First-principles data

α-cristobalite SiO2(101) with 4.9 single silanols per nm², Ta atom (in C6H21HfN3O4Ta; bonded to 4 O, and to 2 O of the surface) of the adsorbed product of the step Ta-O-H* + Hf(NMe2)4 → Ta-O-Hf(NMe2)3* + HNMe2 (earlier: TaCl5 binds at O-H and loses Cl as HCl, then H2O replaces the grafted group's Cl with OH, releasing HCl (four times)), coverage 0.61 per nm² | HSE06 ΔSCF on r²SCAN+rVV10 geometries (remark: its lab check passed, but had no case like this; its calibration, in a metal, may not carry over; the product may have lower forms; less sure, as electrons probably drifted into a level that the hole pulls down; less sure for a transition metal in a compound) | core-level Ta 4f7/2 binding energy (from the vacuum level of the adsorbate-free surface, calibrated to one measured line) 31.93 eV
amorphous Si3N4 (NH2: 4.3 nm⁻², NH: 4.3 nm⁻²), Ta atom (bonded to 5 Cl, and to N of the surface) of intact adsorbed TaCl5, coverage 0.86 per nm² | HSE06 ΔSCF on r²SCAN+rVV10 geometries (remark: its lab check passed, but had no case like this; one small patch, and a learned potential made the glass; the surface is metastable, as it has a lower form; its calibration, in a metal, may not carry over; a bond of the surface opens; less sure, as electrons probably drifted into a level that the hole pulls down; less sure for a transition metal in a compound) | core-level Ta 4f7/2 binding energy (from the vacuum level of the adsorbate-free surface, calibrated to one measured line) 30.46 eV
Al2O3(0001) (α phase, clean surface), Ta atom (in C8H24N4Ta; bonded to 4 N, and to O of the surface) of reacted Ta(NMe2)5 (split into C8H24N4Ta (on Al and O) and C2H6N (on Al)), coverage 0.73 per nm² | HSE06 ΔSCF on r²SCAN+rVV10 geometries (remark: its lab check passed, but had no case like this; its calibration, in a metal, may not carry over; other products may be lower; less sure, as electrons probably drifted into a level that the hole pulls down; less sure for a transition metal in a compound) | core-level Ta 4f7/2 binding energy (from the vacuum level of the adsorbate-free surface, calibrated to one measured line) 31.04 eV
uncovered, distorted (100) face of TaN in its cubic phase, surface Ta atom (bonded to 5 N, and to O of the adsorbate; level with the adsorbate-free surface's top heavy atom; one of 2 alike) beside reacted O2 (split into 2 × O (on Ta)), coverage 0.65 per nm² | PBEsol ΔSCF on r²SCAN+rVV10 geometries (remark: its lab check passed, but had no case like this; the thin slab distorts; the surface is metastable, as it has a lower form; the slab is probably too thin, so it may be 0.4 eV off; its calibration, in a metal, may not carry over; other products may be lower) | core-level Ta 4f7/2 binding energy (from the Fermi level, calibrated to one measured line) 24.24 eV
bare Rh(111), Ta atom (bonded to 5 N, and to 2 Rh of the surface) of intact adsorbed Ta(NMe2)5, coverage 1.01 per nm² | RPBE ΔSCF on r²SCAN+rVV10 geometries (remark: its lab check passed, but had no case like this; its calibration, in a metal, may not carry over; at best metastable, as a reacted form is lower; less sure for a transition metal in a compound) | core-level Ta 4f7/2 binding energy (from the Fermi level, calibrated to one measured line) 24.16 eV
clean Ir(111), Ta atom (bonded to 5 N, and to 2 Ir of the surface) of intact adsorbed Ta(NMe2)5, coverage 0.98 per nm² | RPBE ΔSCF on r²SCAN+rVV10 geometries (remark: its lab check passed, but had no case like this; partly dissociated, with a bond stretched by over 18%; its calibration, in a metal, may not carry over; less sure for a transition metal in a compound) | core-level Ta 4f7/2 binding energy (from the Fermi level, calibrated to one measured line) 24.14 eV
clean Ta(110), surface Ta atom (bonded to 10 Ta, and to 2 O and C of the adsorbate; level with the adsorbate-free surface's top heavy atom) beside reacted acetic acid (split into C2H3O (on Ta) and OH (on Ta)), coverage 0.81 per nm² | r²SCAN ΔSCF on r²SCAN+rVV10 geometries (remark: other products may be lower) | core-level Ta 4f7/2 binding energy (from the Fermi level, calibrated to one measured line) 22.38 eV | core-level Ta 4f7/2 binding-energy shift (relative to the substrate's own line) 0.81 eV | initial-state part of the Ta 4f7/2 shift (relative to the substrate's own line) 0.86 eV | final-state (screening) part of the Ta 4f7/2 shift (relative to the substrate's own line) -0.05 eV
clean Ru(0001), Ta atom (in C8H24N4Ta; bonded to 4 N, and to 3 Ru of the surface) of the adsorbed product of the step Ta(NMe2)5 → Ta(NMe2)4* + NMe2*, coverage 0.99 per nm² | r²SCAN ΔSCF on r²SCAN+rVV10 geometries (remark: its lab check passed, but had no case like this; its calibration, in a metal, may not carry over; the product may have lower forms; less sure for a transition metal in a compound) | core-level Ta 4f7/2 binding energy (from the Fermi level, calibrated to one measured line) 23.98 eV
gaseous tantalum pentafluoride (TaF5), Ta atom (bonded to 5 F), isolated molecule | PBEsol ΔSCF on r²SCAN+rVV10 geometries (remark: its lab check passed, but lacked some of these elements; its calibration, in a metal, may not carry over; less sure for a transition metal in a compound) | core-level Ta 4f7/2 binding energy (from the vacuum level, calibrated to one measured line) 35.33 eV
gaseous tantalum pentaiodide (TaI5), Ta atom (bonded to 5 I), isolated molecule | RPBE ΔSCF on r²SCAN+rVV10 geometries (remark: its lab check passed, but lacked some of these elements; its calibration, in a metal, may not carry over; less sure for a transition metal in a compound) | core-level Ta 4f7/2 binding energy (from the vacuum level, calibrated to one measured line) 31.73 eV
(-111)-oriented monoclinic HfO2 after surface hydroxylation (2.3 × 10¹⁴ terminal and 2.3 × 10¹⁴ bridging OH groups/cm²), Ta atom (bonded to 5 Cl, and to O of the surface) of intact adsorbed TaCl5, coverage 0.76 per nm² | HSE06 ΔSCF on r²SCAN+rVV10 geometries (remark: its lab check passed, but had no case like this; its calibration, in a metal, may not carry over; a bond of the surface opens; less sure, as electrons probably drifted into a level that the hole pulls down; less sure for a transition metal in a compound) | core-level Ta 4f7/2 binding energy (from the vacuum level of the adsorbate-free surface, calibrated to one measured line) 32.05 eV
pristine TaC (100) facet | RPBE ΔSCF on r²SCAN+rVV10 geometries (remark: its lab check passed, but had no case like this; its calibration, in a metal, may not carry over) | core-level Ta 4f7/2 binding energy (interior line, in the bulk, from the Fermi level, calibrated to one measured line) 23.48 eV
pristine RuAl (110) facet, Ta atom (bonded to 5 N, and to 2 Al of the surface) of intact adsorbed Ta(NMe2)5, coverage 1.00 per nm² | r²SCAN ΔSCF on r²SCAN+rVV10 geometries (remark: its lab check passed, but had no case like this; its calibration, in a metal, may not carry over; at best metastable, as a reacted form is lower; less sure for a transition metal in a compound) | core-level Ta 4f7/2 binding energy (from the Fermi level, calibrated to one measured line) 24.43 eV
Mo(110) with half a monolayer of O adsorbed at three-fold hollows in a (2×1) pattern, Ta atom (bonded to 5 Cl, and to O of the surface) of intact adsorbed TaCl5, coverage 0.89 per nm² | RPBE ΔSCF on r²SCAN+rVV10 geometries (remark: its lab check passed, but had no case like this; its calibration, in a metal, may not carry over; at best metastable, as a reacted form is lower; less sure for a transition metal in a compound) | core-level Ta 4f7/2 binding energy (from the Fermi level, calibrated to one measured line) 25.01 eV
gaseous pentakis(dimethylamido)tantalum (Ta(NMe2)5), Ta atom (bonded to 5 N), isolated molecule | PBEsol ΔSCF on r²SCAN+rVV10 geometries (remark: its lab check passed, but lacked some of these elements; its calibration, in a metal, may not carry over; less sure for a transition metal in a compound) | core-level Ta 4f7/2 binding energy (from the vacuum level, calibrated to one measured line) 28.90 eV
gaseous (tert-butylimido)tris(dimethylamido)tantalum (Ta(NtBu)(NMe2)3), Ta atom (bonded to 4 N), isolated molecule | HSE06 ΔSCF on r²SCAN+rVV10 geometries (remark: its lab check passed, but lacked some of these elements; its calibration, in a metal, may not carry over; less sure for a transition metal in a compound) | core-level Ta 4f7/2 binding energy (from the vacuum level, calibrated to one measured line) 28.90 eV
pristine NiAl (110) facet, Ta atom (bonded to 5 F, and to Ni of the surface) of intact adsorbed TaF5, coverage 1.08 per nm² | r²SCAN ΔSCF on r²SCAN+rVV10 geometries (remark: its lab check passed, but had no case like this; its calibration, in a metal, may not carry over; less sure for a transition metal in a compound) | core-level Ta 4f7/2 binding energy (from the Fermi level, calibrated to one measured line) 25.83 eV